Calculated properties

At the PET-OMat-S (machine-learned potential) level, IrPt3Si4 (space group Cm) shows a V/N of 15.1 Å3/atom.